Formula; System; Theory; Mean atomic charge of Gd from Bader analysis [e]; Mean atomic charge of Hf from Bader analysis [e]; Mean atomic charge of O from Bader analysis [e]
antipolar orthorhombic (Pbca) HfO2 with Gd on 12.5% of the cation sites and compensating vacancies on 3.12% of the O sites; clamped to the polar phase's (111) plane at +2% biaxial strain, in its own lowest orientation, one quasi-random Hf28Gd4O62 cell; r2SCAN+rVV10; 2.21; 2.73; -1.37